Simulation summary

GaN (gallium(III) nitride), Ge hopping between interstitial positions, path: the lowest for long-range travel within one plane, charge +2 by HSE06 (remark: a rival form or path lies close; not checked against measurements) -> ΔP_min, lowest principal value of the transition-state elastic dipole tensor less the orientational average of the ground-state one (P > 0 for expansion) -16.4 eV, middle principal value of the elastic dipole difference between the transition state and the orientational average of the ground state, positive for expansion 2.3 eV, ΔP_max, largest principal elastic dipole of the transition state after subtracting the orientation-averaged ground-state dipole (positive for dilatation of the crystal) 16.0 eV